Computed values

a-InGaZnO (In:Ga:Zn = 1:3:2), O atom (bonded to 2 Ga and 1 Zn; 3.81 Å from the defect) at interstitial H (charge +1; as a hydroxyl; nearest metals Zn at 2.4 Å, In at 2.5 Å, In at 2.8 Å, Ga at 2.9 Å and Zn at 2.9 Å) | HSE06 on r²SCAN geometries (remark: such values missed their lab check; a learned potential made the glass) | ¹⁷O QCC (C_Q): 5.01 MHz
melt-quenched amorphous InGaZnO₄ (quench rate 3 K/ps), In atom (bonded to 6 O; 3.51 Å from the defect) at an O vacancy (charge +2; the missing O was bonded to 1 In, 1 Ga and 2 Zn; nearest metals Zn at 2.2 Å, In at 2.5 Å, Ga at 2.7 Å, Zn at 3.0 Å and In at 3.5 Å) | HSE06 on r²SCAN geometries (remark: such values missed their lab check, which had only other elements; a learned potential made the glass; includes a lasting rearrangement of the glass) | ¹¹⁵In quadrupolar coupling constant C_Q: 98 MHz
reaction TaCl₅* + AlI₂* → TaCl₄* + AlClI₂* on the Al-terminated Al₃Ta(110) surface | r²SCAN+rVV10//rev-vdW-DF2 (remark: the same calculation in rev-vdW-DF2 missed its lab check) | E_TS − E_IS, with the reactants adsorbed separately as the initial state: 0.07 eV
AlZr₃ (Pm3̄m), interstitial O atom | LAK + defect scattering theory (remark: not checked against measurements) | specific residual resistivity (dilute limit): 28.3 μΩ cm per at.%
baddeleyite (zirconium dioxide), Zr-site vacancy, net magnetization 0 μB (q = 0), 1 μB (q = -1) | hybrid DFT (HSE06) (remark: a lower electronic state was found; such values missed their lab check) | Franck–Condon relaxation energy in charge state 0 after a vertical transition from charge state -1: 2.35 eV
cyclic CH₂CH₂CHCHCH adsorbed on the Si-terminated (101̄1) surface of hexagonal MoSi₂ | rev-vdW-DF2 | q_Bader(ads): -1.76 e | ΔΦ_ads at an area of 1.07 nm² per adsorbate: -0.62 eV | top harmonic vibrational frequency of the adsorbed species: 2990 cm^-1
Ru (ruthenium metal) (P6₃/mmc), Ru-site Pt at the energy barrier top for 1/3[1̄21̄0] shear on (101̄0) | DFT (r2SCAN) (remark: not checked against measurements; the reference site may not be converged) | E_seg at the site nearest the fault plane, negative for binding: -0.240 eV
Hf2NiP (P21/m), r2SCAN structure, axes b < a < c | DFT (r2SCAN) | resistivity-mean free path product ρλ in the constant-λ approximation (from the orientationally averaged conductivity): 18.8 ×10⁻¹⁶ Ω m²